Calculated properties

GGA-PBEsol gives TiSiO4 [Ima2] an electron band mass of 4.83 m0.
r²SCAN+rVV10 predicts that GaSc3O6 [R3] has an electron band mass of 1.88 m0.